Zr2TiN [Immm], (010) face, 4.1 Å thick film; vdW-DF-C09 (remark: doubtful: it includes the strain energy of another functional's geometry); surface energy σ: 2.22 J m-2